formula	case	method	remark	modification-induced vacuum level shift, measured against the potential deep inside the slab [eV]
initially bare AlN(10-10), after adsorbing 2.2 HCl per nm²	0.93 nm² cell	r2SCAN+rVV10	-	0.98
bixbyite-type In<sub>2</sub>O<sub>3</sub>(111) prehydroxylated with 3.4 OH/nm² in bridge sites, after uptake of 2.3 HCl/nm²	A = 1.78 nm² per surface cell	rev-vdW-DF2//r2SCAN+rVV10	a rebuilt layer, which a real surface needn't reach	0.99
initially bare MgO(100), after replacing 8.5 O per nm² by 2 F each	1.41 nm² cell	HSE06//r2SCAN+rVV10	a rebuilt layer, which a real surface needn't reach	1.76
GaN(0001), with OH on three in four of the top Ga atoms and H2O on the rest, after adsorbing 7.6 HCl per nm²	1.05 nm² cell	HSE06//r2SCAN+rVV10	a rebuilt layer, which a real surface needn't reach; the polar slab has an unscreened field; the starting surface has a lower form	1.39
2×1-reconstructed Si<sub>0.5</sub>Ge<sub>0.5</sub>(100) surface, one H per dimer atom, after 1.6 H per square nanometre are replaced by F	A = 1.23 nm² per surface cell	HSE06//r2SCAN+rVV10	one random arrangement of the alloy; r2SCAN+rVV10 missed its lab check on level shifts	0.38
amorphous InGaZnO<sub>4</sub> with 6.0 HF nm⁻² adsorbed on the clean surface	A = 1.16 nm² per surface cell	rev-vdW-DF2//r2SCAN+rVV10	a rebuilt layer, which a real surface needn't reach; one patch of a glass that a learned potential made	-0.80
HCl/SnO<sub>2</sub>(110) (rutile, 7.0 molecules nm⁻² adsorbed on the clean surface)	A = 1.29 nm² per surface cell	HSE06//r2SCAN+rVV10	a rebuilt layer, which a real surface needn't reach; sensitive to the slab's thickness	0.36
F-exchanged Si(111):H (one H per top Si atom) with 0.9 H per nm² converted to F	A = 1.15 nm² per surface cell	rev-vdW-DF2//r2SCAN+rVV10	r2SCAN+rVV10 missed its lab check on level shifts	0.20
hydroxylated monoclinic ZrO2(-111), with 4.5 bridging OH per nm², after adsorbing 1.5 HF per nm²	1.33 nm² cell	rev-vdW-DF2//r2SCAN+rVV10	a rebuilt layer, which a real surface needn't reach	0.08
HBr-treated TiO<sub>2</sub> anatase (101) (bare before treatment, 5.2 HBr/nm² adsorbed)	A = 1.16 nm² per surface cell	r2SCAN+rVV10	-	0.84
β-Si3N4(0001) with 6.0 F and 6.0 NH per nm², after adsorbing 4.0 HF per nm²	1.50 nm² cell	rev-vdW-DF2//r2SCAN+rVV10	a rebuilt layer, which a real surface needn't reach	0.18
fluorinated wurtzite-type ZnO(10-10) (restructured, F-bearing) after a surface HF uptake of 1.5 molecules/nm²	A = 1.34 nm² per surface cell	RPBE//r2SCAN+rVV10	a rebuilt layer, which a real surface needn't reach	-0.26
surface of amorphous HfO<sub>2</sub>, initially clean, on which O atoms at an areal density of 5.0 nm⁻² have each been replaced with 2 Cl	A = 1.20 nm² per surface cell	RPBE//r2SCAN+rVV10	a rebuilt layer, which a real surface needn't reach; one patch of a glass that a learned potential made	1.50
restructured, hydroxylated h-La<sub>2</sub>O<sub>3</sub>(0001) surface bearing OH, after uptake of 3.3 HCl molecules per nm²	A = 1.20 nm² per surface cell	HSE06//r2SCAN+rVV10	a rebuilt layer, which a real surface needn't reach	2.28
clean (110) surface of GaAs following HF adsorption to a coverage of 6.7 molecules/nm²	A = 1.35 nm² per surface cell	r2SCAN+rVV10	this method missed its lab check on level shifts	1.51
rearranged amorphous SiO<sub>2</sub> with free OH groups after adsorption of 5.5 HF/nm²	A = 1.45 nm² per surface cell	rev-vdW-DF2//r2SCAN+rVV10	a rebuilt layer, which a real surface needn't reach; one patch of a glass that a learned potential made	0.17
fluorinated α-Al<sub>2</sub>O<sub>3</sub>(0001) with a bridging F coverage of 15.3 per nm², in which 4.4 O per nm² have been replaced by 2 F each	A = 1.37 nm² per surface cell	RPBE//r2SCAN+rVV10	a rebuilt layer, which a real surface needn't reach	0.91
initially bare InP(110), after adsorbing 1.4 F per nm²	1.47 nm² cell	rev-vdW-DF2//r2SCAN+rVV10	r2SCAN+rVV10 missed its lab check on level shifts	0.39